Calculated properties

WTa$_{3}$Co$_{7}$Cu (P3m1, #156)
functional: EAM (force field)
bulk modulus K: 195 GPa

BeGa$_{2}$SiN$_{4}$ (I$\bar{4}$2m, #121)
functional: HSE
bulk modulus K: 215 GPa

Hf$_{2}$RuPdP$_{2}$ (P$\bar{4}$m2, #115)
functional: r²SCAN
bulk modulus K: 168 GPa

TaCu$_{3}$ (Pmmn, #59)
functional: EAM (force field)
remark: doubtful: it relaxed to a cell whose proportions differ from the given one's by over 8%
bulk modulus K: 158 GPa

Rb$_{2}$KAg$_{3}$Sb$_{2}$ (R$\bar{3}$m, #166)
functional: GGA-PBEsol
bulk modulus K: 20 GPa

orthorhombic CaZrO3 (Pnma)
functional: MACE-MPA-0 (machine-learned potential)
bulk modulus K: 147 GPa
experiment: bulk modulus = 154 GPa (GdFeO3-type perovskite, isothermal, from high-pressure compression)

Ga$_{4}$N$_{3}$P (Amm2, #38)
functional: GFN1-xTB (tight binding)
bulk modulus K: 82 GPa

Nb$_{3}$Co$_{2}$Al$_{3}$ (P$\bar{6}$2m, #189)
functional: r²SCAN
bulk modulus K: 163 GPa

RhNiAl$_{2}$ (Fm$\bar{3}$m, #225)
functional: MACE-MPA-0 (machine-learned potential)
bulk modulus K: 181 GPa

In$_{4}$GeTe$_{3}$ (I4/mmm, #139)
functional: MACE-MPA-0 (machine-learned potential)
bulk modulus K: 39 GPa

Cu3Mg (Pm-3m), on the lattice of Cu3Ag
functional: optB86b-vdW
bulk modulus K: 106 GPa

La2PtNi3 (R-3m)
functional: HISS
bulk modulus K: 119 GPa

Ga$_{3}$AlTeSe$_{3}$ (P3m1, #156)
functional: PET-OMAD-S+D3(BJ) (machine-learned potential)
bulk modulus K: 37 GPa

Nb$_{4}$Pd$_{3}$PtSi$_{8}$ (I$\bar{4}$2m, #121)
functional: PET-OMat-S (machine-learned potential)
bulk modulus K: 156 GPa

TaPd5Si (P4/mmm)
functional: r²SCAN
bulk modulus K: 202 GPa

Ti$_{7}$Ru (I4/mmm, #139)
functional: r²SCAN
bulk modulus K: 131 GPa